Simulation summary

## 4H-SiC (P63mc, No. 186), interstitial Au, spin magnetic moments of 0 and 1 μB in charge states +1 and 0, respectively, metastable in charge state +1
r²SCAN results
remark: one charge is never the lowest (negative U)
ΔQ (+1/0): 3.48 amu^½ Å
largest atom displacement on changing charge state, +1/0: 0.27 Å

## baddeleyite-type HfO2, interstitial B, spin magnetic moments of 0 and 1 μB in charge states +3 and +2, respectively, metastable in charge state +2
HSE results
remark: one charge is never the lowest (negative U)
ΔQ (+3/+2): 2.95 amu^½ Å
largest atom displacement on changing charge state, +3/+2: 0.15 Å

## wurtzite GaN, Ga-site Ir, spin-polarized, total moment 1 μB at charge state +1 and 2 μB at charge state 0
DD-r²SCAN results
ΔQ (+1/0): 2.54 amu^½ Å
largest atom displacement on changing charge state, +1/0: 0.15 Å

## c-Si, S–Ni complex (S_Si–Ni_i), spin-polarized, total moment 0 μB at charge state +2 and 1 μB at charge state +1
HISS results
ΔQ (+2/+1): 2.83 amu^½ Å
largest atom displacement on changing charge state, +2/+1: 0.35 Å

## β-Si3N4 (P63/m), B on Si's site next to interstitial H, net spin 0 μB at charge 0 and 1 μB at charge -1, in a metastable form at charge -1
HSE results
remark: it has rearranged away from the named sites; one charge is never the lowest (negative U)
ΔQ (0/-1): 1.87 amu^½ Å
largest atom displacement on changing charge state, 0/-1: 0.97 Å

## low quartz (SiO2), O-site N, spin-polarized, total moment 2 μB at charge state +1 and 1 μB at charge state 0
HSE results
ΔQ (+1/0): 2.27 amu^½ Å
largest atom displacement on changing charge state, +1/0: 0.30 Å